First-principles data

With DFT (PBE), we obtain for the H_i^0 defect in C7Mo2W5 in Cm (simulation box of 42 atoms) a density of states N(E) averaged over approximately E_F ± 0.4 eV of 0.153 states/eV per atom.
With PBE0@PBE, we obtain for the (11-20) surface of CdZnS2 in P3m1 (5.9 Å film) an ionization potential of 7.22 eV.
Calculations on a two-dimensional (2D) nanosheet of GaIn3Se4 in P21/m (layer count 2) with PBE+D3(BJ) yield an ionization potential of 5.57 eV.
With DFT (PBEsol), we obtain for a (11-20)-oriented surface of GaInS3 in R3c (9.5 Å slab) an ionization potential of 6.46 eV.